First-principles data

Within PBE0-D3(BJ)//ωB97X-D3(BJ), the gas-phase dissociation SiCl3(NEtMe) → SiCl2(NEtMe) + Cl (remark: not checked against measurements) is found to have a bond dissociation energy D_0 of 4.61 eV. Within ωB97M-V//ωB97X-D3(BJ), the gas-phase dissociation Ti(NH2)(NMe2)2 → Ti(NH2)(NMe2) + NMe2 (remark: not checked against measurements; a structure keeps a stray imaginary mode) is found to have a bond dissociation energy D_0 of 3.53 eV.